First-principles data

GaPu$_2$ (P6$_3$/mmc) was studied in DFT (r2SCAN), where its formation enthalpy equals -0.41 eV atom⁻¹.
Within r2SCAN+rVV10, the (1 0 0) face of RbEuAsSe₃ (P2₁/c) is found to have an ionization energy of 2.33 eV.